{"compound": "melt-quenched amorphous 59.5SnO2·10.7In2O3·21.4SiO2·8.3Ga2O3", "method": "r2SCAN+rVV10", "remark": "a learned potential made the glass", "specific heat capacity in the harmonic approximation at 100 K [kJ/(kg K)]": 0.169, "specific heat capacity in the harmonic approximation at 150 K [kJ/(kg K)]": 0.254, "specific heat capacity in the harmonic approximation at 200 K [kJ/(kg K)]": 0.322, "specific heat capacity in the harmonic approximation at 250 K [kJ/(kg K)]": 0.374, "specific heat capacity in the harmonic approximation at 300 K [kJ/(kg K)]": 0.413, "specific heat capacity in the harmonic approximation at 400 K [kJ/(kg K)]": 0.466}
{"compound": "melt-quenched amorphous 46Ta2O5·31Bi2O3·23GeO2", "method": "r2SCAN+rVV10", "remark": "a learned potential made the glass", "specific heat capacity in the harmonic approximation at 500 K [kJ/(kg K)]": 0.327, "specific heat capacity in the harmonic approximation at 600 K [kJ/(kg K)]": 0.338}
{"compound": "melt-quenched amorphous Si40Te60", "method": "r2SCAN+rVV10", "remark": "a learned potential made the glass", "specific heat capacity in the harmonic approximation at 500 K [kJ/(kg K)]": 0.274, "specific heat capacity in the harmonic approximation at 600 K [kJ/(kg K)]": 0.277}
{"compound": "melt-quenched amorphous 71Ta2O5·17Al2O3·12Y2O3", "method": "r2SCAN+rVV10", "remark": "a learned potential made the glass", "specific heat capacity in the harmonic approximation at 500 K [kJ/(kg K)]": 0.391, "specific heat capacity in the harmonic approximation at 600 K [kJ/(kg K)]": 0.406}
{"compound": "melt-quenched amorphous 43.8SiO2·37.9TiO2·18.3Nb2O5", "method": "r2SCAN+rVV10", "remark": "a learned potential made the glass", "specific heat capacity in the harmonic approximation at 500 K [kJ/(kg K)]": 0.744, "specific heat capacity in the harmonic approximation at 600 K [kJ/(kg K)]": 0.780}
{"compound": "amorphous B37H30N25C8 at 2.038 g/cm³", "method": "r2SCAN+rVV10", "remark": "a learned potential made the glass", "specific heat capacity in the harmonic approximation at 100 K [kJ/(kg K)]": 0.209, "specific heat capacity in the harmonic approximation at 150 K [kJ/(kg K)]": 0.408, "specific heat capacity in the harmonic approximation at 200 K [kJ/(kg K)]": 0.621, "specific heat capacity in the harmonic approximation at 250 K [kJ/(kg K)]": 0.834, "specific heat capacity in the harmonic approximation at 300 K [kJ/(kg K)]": 1.04, "specific heat capacity in the harmonic approximation at 400 K [kJ/(kg K)]": 1.39}
{"compound": "melt-quenched amorphous 52SnO2·32ZnO·16WO3", "method": "r2SCAN+rVV10", "remark": "a learned potential made the glass", "specific heat capacity in the harmonic approximation at 100 K [kJ/(kg K)]": 0.171, "specific heat capacity in the harmonic approximation at 150 K [kJ/(kg K)]": 0.246, "specific heat capacity in the harmonic approximation at 200 K [kJ/(kg K)]": 0.303, "specific heat capacity in the harmonic approximation at 250 K [kJ/(kg K)]": 0.346, "specific heat capacity in the harmonic approximation at 300 K [kJ/(kg K)]": 0.379, "specific heat capacity in the harmonic approximation at 400 K [kJ/(kg K)]": 0.421}
{"compound": "melt-quenched amorphous Sb29Se71", "method": "r2SCAN+rVV10", "remark": "a learned potential made the glass", "specific heat capacity in the harmonic approximation at 500 K [kJ/(kg K)]": 0.269, "specific heat capacity in the harmonic approximation at 600 K [kJ/(kg K)]": 0.270}
{"compound": "melt-quenched amorphous Ga14Te22Se64", "method": "r2SCAN+rVV10", "remark": "a learned potential made the glass", "specific heat capacity in the harmonic approximation at 500 K [kJ/(kg K)]": 0.278, "specific heat capacity in the harmonic approximation at 600 K [kJ/(kg K)]": 0.279}
{"compound": "melt-quenched amorphous 30.1Ga2O3·49.6SnO2·20.3In2O3", "method": "r2SCAN+rVV10", "remark": "a learned potential made the glass", "specific heat capacity in the harmonic approximation at 500 K [kJ/(kg K)]": 0.476, "specific heat capacity in the harmonic approximation at 600 K [kJ/(kg K)]": 0.492}
{"compound": "a-Fe63.8V11.2P15C10", "method": "DFT-r2SCAN", "remark": "a learned potential made the glass", "specific heat capacity in the harmonic approximation at 100 K [kJ/(kg K)]": 0.248, "specific heat capacity in the harmonic approximation at 150 K [kJ/(kg K)]": 0.347, "specific heat capacity in the harmonic approximation at 200 K [kJ/(kg K)]": 0.405, "specific heat capacity in the harmonic approximation at 250 K [kJ/(kg K)]": 0.440, "specific heat capacity in the harmonic approximation at 300 K [kJ/(kg K)]": 0.463, "specific heat capacity in the harmonic approximation at 400 K [kJ/(kg K)]": 0.488}
{"compound": "amorphous Nb62Ti20Al11Si7 oxide", "method": "r2SCAN+rVV10", "remark": "a learned potential made the glass", "specific heat capacity in the harmonic approximation at 500 K [kJ/(kg K)]": 0.652, "specific heat capacity in the harmonic approximation at 600 K [kJ/(kg K)]": 0.678}
{"compound": "amorphous Ge34As10Se30Te26", "method": "r2SCAN+rVV10", "remark": "a learned potential made the glass", "specific heat capacity in the harmonic approximation at 500 K [kJ/(kg K)]": 0.275, "specific heat capacity in the harmonic approximation at 600 K [kJ/(kg K)]": 0.277}
{"compound": "a-Fe65B29P6", "method": "DFT-r2SCAN", "remark": "a learned potential made the glass", "specific heat capacity in the harmonic approximation at 500 K [kJ/(kg K)]": 0.558, "specific heat capacity in the harmonic approximation at 600 K [kJ/(kg K)]": 0.571}
{"compound": "amorphous Si87Zr13 oxynitride with 57% N", "method": "r2SCAN+rVV10", "remark": "a learned potential made the glass", "specific heat capacity in the harmonic approximation at 500 K [kJ/(kg K)]": 0.844, "specific heat capacity in the harmonic approximation at 600 K [kJ/(kg K)]": 0.901}
{"compound": "amorphous C35B30N19Si16 at 2.620 g/cm³", "method": "r2SCAN+rVV10", "remark": "a learned potential made the glass", "specific heat capacity in the harmonic approximation at 100 K [kJ/(kg K)]": 0.153, "specific heat capacity in the harmonic approximation at 150 K [kJ/(kg K)]": 0.322, "specific heat capacity in the harmonic approximation at 200 K [kJ/(kg K)]": 0.500, "specific heat capacity in the harmonic approximation at 250 K [kJ/(kg K)]": 0.667, "specific heat capacity in the harmonic approximation at 300 K [kJ/(kg K)]": 0.816, "specific heat capacity in the harmonic approximation at 400 K [kJ/(kg K)]": 1.05}
{"compound": "amorphous Hf50Nb37Ta13 oxide", "method": "r2SCAN+rVV10", "remark": "a learned potential made the glass", "specific heat capacity in the harmonic approximation at 100 K [kJ/(kg K)]": 0.140, "specific heat capacity in the harmonic approximation at 150 K [kJ/(kg K)]": 0.207, "specific heat capacity in the harmonic approximation at 200 K [kJ/(kg K)]": 0.260, "specific heat capacity in the harmonic approximation at 250 K [kJ/(kg K)]": 0.300, "specific heat capacity in the harmonic approximation at 300 K [kJ/(kg K)]": 0.330, "specific heat capacity in the harmonic approximation at 400 K [kJ/(kg K)]": 0.369}
{"compound": "melt-quenched amorphous Ag5Sb32Se63", "method": "r2SCAN+rVV10", "remark": "a learned potential made the glass", "specific heat capacity in the harmonic approximation at 100 K [kJ/(kg K)]": 0.205, "specific heat capacity in the harmonic approximation at 150 K [kJ/(kg K)]": 0.233, "specific heat capacity in the harmonic approximation at 200 K [kJ/(kg K)]": 0.246, "specific heat capacity in the harmonic approximation at 250 K [kJ/(kg K)]": 0.252, "specific heat capacity in the harmonic approximation at 300 K [kJ/(kg K)]": 0.256, "specific heat capacity in the harmonic approximation at 400 K [kJ/(kg K)]": 0.260}
{"compound": "a-Fe85Co5B10", "method": "DFT-r2SCAN", "remark": "a learned potential made the glass", "specific heat capacity in the harmonic approximation at 100 K [kJ/(kg K)]": 0.238, "specific heat capacity in the harmonic approximation at 150 K [kJ/(kg K)]": 0.331, "specific heat capacity in the harmonic approximation at 200 K [kJ/(kg K)]": 0.383, "specific heat capacity in the harmonic approximation at 250 K [kJ/(kg K)]": 0.414, "specific heat capacity in the harmonic approximation at 300 K [kJ/(kg K)]": 0.433, "specific heat capacity in the harmonic approximation at 400 K [kJ/(kg K)]": 0.454}
{"compound": "melt-quenched amorphous As40Te20Se40", "method": "r2SCAN+rVV10", "remark": "a learned potential made the glass", "specific heat capacity in the harmonic approximation at 100 K [kJ/(kg K)]": 0.209, "specific heat capacity in the harmonic approximation at 150 K [kJ/(kg K)]": 0.244, "specific heat capacity in the harmonic approximation at 200 K [kJ/(kg K)]": 0.261, "specific heat capacity in the harmonic approximation at 250 K [kJ/(kg K)]": 0.269, "specific heat capacity in the harmonic approximation at 300 K [kJ/(kg K)]": 0.274, "specific heat capacity in the harmonic approximation at 400 K [kJ/(kg K)]": 0.279}
{"compound": "amorphous B57Si43 oxide", "method": "r2SCAN+rVV10", "remark": "a learned potential made the glass", "specific heat capacity in the harmonic approximation at 100 K [kJ/(kg K)]": 0.306, "specific heat capacity in the harmonic approximation at 150 K [kJ/(kg K)]": 0.455, "specific heat capacity in the harmonic approximation at 200 K [kJ/(kg K)]": 0.587, "specific heat capacity in the harmonic approximation at 250 K [kJ/(kg K)]": 0.704, "specific heat capacity in the harmonic approximation at 300 K [kJ/(kg K)]": 0.805, "specific heat capacity in the harmonic approximation at 400 K [kJ/(kg K)]": 0.970}
{"compound": "melt-quenched amorphous 63.9SiO2·33SrO·3.1Al2O3", "method": "r2SCAN+rVV10", "remark": "a learned potential made the glass", "specific heat capacity in the harmonic approximation at 100 K [kJ/(kg K)]": 0.253, "specific heat capacity in the harmonic approximation at 150 K [kJ/(kg K)]": 0.367, "specific heat capacity in the harmonic approximation at 200 K [kJ/(kg K)]": 0.458, "specific heat capacity in the harmonic approximation at 250 K [kJ/(kg K)]": 0.531, "specific heat capacity in the harmonic approximation at 300 K [kJ/(kg K)]": 0.592, "specific heat capacity in the harmonic approximation at 400 K [kJ/(kg K)]": 0.681}
{"compound": "melt-quenched amorphous Ge50As12Te38", "method": "r2SCAN+rVV10", "remark": "a learned potential made the glass", "specific heat capacity in the harmonic approximation at 100 K [kJ/(kg K)]": 0.196, "specific heat capacity in the harmonic approximation at 150 K [kJ/(kg K)]": 0.229, "specific heat capacity in the harmonic approximation at 200 K [kJ/(kg K)]": 0.243, "specific heat capacity in the harmonic approximation at 250 K [kJ/(kg K)]": 0.251, "specific heat capacity in the harmonic approximation at 300 K [kJ/(kg K)]": 0.255, "specific heat capacity in the harmonic approximation at 400 K [kJ/(kg K)]": 0.260}
{"compound": "melt-quenched amorphous Si91C9 (mass density 2.411 g cm⁻³)", "method": "r2SCAN+rVV10", "remark": "a learned potential made the glass", "specific heat capacity in the harmonic approximation at 100 K [kJ/(kg K)]": 0.283, "specific heat capacity in the harmonic approximation at 150 K [kJ/(kg K)]": 0.451, "specific heat capacity in the harmonic approximation at 200 K [kJ/(kg K)]": 0.578, "specific heat capacity in the harmonic approximation at 250 K [kJ/(kg K)]": 0.667, "specific heat capacity in the harmonic approximation at 300 K [kJ/(kg K)]": 0.729, "specific heat capacity in the harmonic approximation at 400 K [kJ/(kg K)]": 0.806}
{"compound": "melt-quenched amorphous Si0.51B0.49O1.149N0.404", "method": "r2SCAN+rVV10", "remark": "a learned potential made the glass", "specific heat capacity in the harmonic approximation at 500 K [kJ/(kg K)]": 1.08, "specific heat capacity in the harmonic approximation at 600 K [kJ/(kg K)]": 1.16}
{"compound": "a-Fe61Ti10B29", "method": "DFT-r2SCAN", "remark": "a learned potential made the glass", "specific heat capacity in the harmonic approximation at 100 K [kJ/(kg K)]": 0.233, "specific heat capacity in the harmonic approximation at 150 K [kJ/(kg K)]": 0.343, "specific heat capacity in the harmonic approximation at 200 K [kJ/(kg K)]": 0.414, "specific heat capacity in the harmonic approximation at 250 K [kJ/(kg K)]": 0.461, "specific heat capacity in the harmonic approximation at 300 K [kJ/(kg K)]": 0.492, "specific heat capacity in the harmonic approximation at 400 K [kJ/(kg K)]": 0.530}
{"compound": "melt-quenched amorphous 74ZrO2·20HfO2·6SiO2", "method": "r2SCAN+rVV10", "remark": "a learned potential made the glass", "specific heat capacity in the harmonic approximation at 100 K [kJ/(kg K)]": 0.158, "specific heat capacity in the harmonic approximation at 150 K [kJ/(kg K)]": 0.248, "specific heat capacity in the harmonic approximation at 200 K [kJ/(kg K)]": 0.318, "specific heat capacity in the harmonic approximation at 250 K [kJ/(kg K)]": 0.370, "specific heat capacity in the harmonic approximation at 300 K [kJ/(kg K)]": 0.408, "specific heat capacity in the harmonic approximation at 400 K [kJ/(kg K)]": 0.457}
{"compound": "amorphous Ti88Mg12 oxide", "method": "r2SCAN+rVV10", "remark": "a learned potential made the glass", "specific heat capacity in the harmonic approximation at 100 K [kJ/(kg K)]": 0.242, "specific heat capacity in the harmonic approximation at 150 K [kJ/(kg K)]": 0.401, "specific heat capacity in the harmonic approximation at 200 K [kJ/(kg K)]": 0.528, "specific heat capacity in the harmonic approximation at 250 K [kJ/(kg K)]": 0.624, "specific heat capacity in the harmonic approximation at 300 K [kJ/(kg K)]": 0.695, "specific heat capacity in the harmonic approximation at 400 K [kJ/(kg K)]": 0.787}
{"compound": "melt-quenched amorphous Ge16Sb48Te36", "method": "r2SCAN+rVV10", "remark": "a learned potential made the glass", "specific heat capacity in the harmonic approximation at 500 K [kJ/(kg K)]": 0.213, "specific heat capacity in the harmonic approximation at 600 K [kJ/(kg K)]": 0.214}
{"compound": "melt-quenched amorphous 43La2O3·37Ga2O3·20Nb2O5", "method": "r2SCAN+rVV10", "remark": "a learned potential made the glass", "specific heat capacity in the harmonic approximation at 100 K [kJ/(kg K)]": 0.187, "specific heat capacity in the harmonic approximation at 150 K [kJ/(kg K)]": 0.268, "specific heat capacity in the harmonic approximation at 200 K [kJ/(kg K)]": 0.327, "specific heat capacity in the harmonic approximation at 250 K [kJ/(kg K)]": 0.371, "specific heat capacity in the harmonic approximation at 300 K [kJ/(kg K)]": 0.402, "specific heat capacity in the harmonic approximation at 400 K [kJ/(kg K)]": 0.442}
{"compound": "melt-quenched amorphous Si0.91Ca0.09O1.184N0.484", "method": "r2SCAN+rVV10", "remark": "a learned potential made the glass", "specific heat capacity in the harmonic approximation at 500 K [kJ/(kg K)]": 0.951, "specific heat capacity in the harmonic approximation at 600 K [kJ/(kg K)]": 1.02}
{"compound": "amorphous Si71La19Sr10 oxide", "method": "r2SCAN+rVV10", "remark": "a learned potential made the glass", "specific heat capacity in the harmonic approximation at 100 K [kJ/(kg K)]": 0.225, "specific heat capacity in the harmonic approximation at 150 K [kJ/(kg K)]": 0.332, "specific heat capacity in the harmonic approximation at 200 K [kJ/(kg K)]": 0.417, "specific heat capacity in the harmonic approximation at 250 K [kJ/(kg K)]": 0.486, "specific heat capacity in the harmonic approximation at 300 K [kJ/(kg K)]": 0.543, "specific heat capacity in the harmonic approximation at 400 K [kJ/(kg K)]": 0.627}